First-principles data

The Ga_Zr-La_Zr complex in monoclinic ZrO2 (charge -1, spin 1/2, about C1 symmetry, nucleus: Zr with 7 O at 2.03 to 2.37 Å, 2.14 Å from the atom with the most spin) was studied in r2SCAN on HSE06 geometries (remark: this charge is never the stable one; the isotropic part is numerically unsure by about 3 MHz; the isotropic part lacks core polarization; in a test radical the isotropic part was over 25% off the all-electron value), where its a_iso(⁹¹Zr) equals 12.3 MHz.